Calculated properties

NaLi3(NH2)4 in I-4 was studied in r²SCAN, where its me* equals 0.56 m₀. Within HSE, orthorhombic Fe5O7F3 in #31 is found to have a theoretical electronic band gap of 1.32 eV. trigonal K3ScSb2O6 in #164 was studied in r²SCAN, where its electron DOS effective mass equals 1.2 m₀, its effective density of states at the conduction band edge at 300 K equals 3.4e+19 cm^-3, its energy separation to the next conduction band equals 0.93 eV, its mh* equals 1.2 m₀, its valence band DOS mass equals 1.2 m₀ and its effective density of states for holes at T = 300 K equals 3.2e+19 cm^-3. Within r²SCAN, orthorhombic Er5Pd2In4 in #55 is found to have a bulk modulus K of 76 GPa. orthorhombic BaAg6Sn6 in #71 was studied in r²SCAN, where its optical dielectric constant (real part, 633 nm) equals -12 and its imaginary part of the dielectric function at 633 nm equals 24. Within r²SCAN, hexagonal Sc3Ru3BP2 in #189 is found to have an interband imaginary permittivity ε″ at 0.5 eV of 13, an interband imaginary permittivity ε″ at 0.75 eV of 13, an interband imaginary permittivity ε″ at 1 eV of 28, an interband imaginary permittivity ε″ at 1.25 eV of 21, an interband imaginary permittivity ε″ at 1.5 eV of 19 and an interband imaginary permittivity ε″ at 2 eV of 28. tetragonal Al2SiSe in #122 was studied in HSE, where its theoretical electronic band gap equals 1.78 eV. SrCuTiSe3 in Cmcm was studied in r²SCAN, where its electron DOS effective mass equals 1.8 m₀, its effective density of states at the conduction band edge at 300 K equals 6.3e+19 cm^-3, its gap to the next-higher conduction band in the same spin channel equals 0.33 eV, its energy of the opposite-spin conduction band minimum above the CBM equals 0.52 eV, its mh* equals 2.8 m₀ and its valence band DOS mass equals 5.6 m₀. Within r²SCAN, B20 PtGa is found to have an interband imaginary permittivity ε″ at 0.5 eV of 11, an interband imaginary permittivity ε″ at 0.75 eV of 7.4, an interband imaginary permittivity ε″ at 1 eV of 42, an interband imaginary permittivity ε″ at 1.25 eV of 37, an interband imaginary permittivity ε″ at 1.5 eV of 27 and an interband imaginary permittivity ε″ at 2 eV of 17. orthorhombic LaMnAl4 in #51 was studied in r²SCAN, where its absolute value of eQV_zz/h at the manganese nucleus equals 22.7 MHz and its highest-frequency Mn NQR line equals 6.77 MHz. La4IrS3 in Cmmm was studied in r2SCAN+rVV10, where its average net Bader charge per La atom equals 1.60 e, its average net Bader charge per Ir atom equals -1.96 e and its average net Bader charge per S atom equals -1.48 e. orthorhombic BaV2O5 in #59 was studied in HSE, where its theoretical Eg (direct) equals 3.42 eV.